Calculated properties

- LaY4Mg in P4/mmm: r2SCAN E_form -0.02 eV atom⁻¹
- BaAs2 in No. 14: r2SCAN+rVV10 E_form -0.99 eV atom⁻¹
- Ru2Si in No. 139: r2SCAN E_form -0.37 eV atom⁻¹
- Cs4Re6S13 in C2/c: r2SCAN+rVV10 E_form -0.93 eV atom⁻¹
- Fe3RhO in No. 221: r2SCAN E_form -0.30 eV atom⁻¹
- YSc2Zr in No. 12: r2SCAN E_form 0.06 eV atom⁻¹
- Rb3Na3MnBr8 in No. 166: r2SCAN+U+rVV10 E_form -1.74 eV atom⁻¹
- CsAgV2Cl8 in No. 147: r2SCAN+U+rVV10 E_form -1.43 eV atom⁻¹
- Sr3CuTe2O9 in No. 164: r2SCAN E_form -1.95 eV atom⁻¹
- YAm3Ti4O12 in No. 1: r2SCAN+U E_form -3.40 eV atom⁻¹
- YTiSi in No. 129: r2SCAN E_form -0.74 eV atom⁻¹
- CsNbO(SO4)2 in No. 62: r2SCAN E_form -1.98 eV atom⁻¹